{"compound": "MgF2(110)", "system": "ligand transfer F* + Al(CH3)3 → CH3* + AlF(CH3)2, which hands CH3 to a top Mg atom (originally bonded to 5 F), cell area 1.58 nm²", "method": "r2SCAN+rVV10", "d(C–Mg) of the new bond in the product [Å]": 2.26}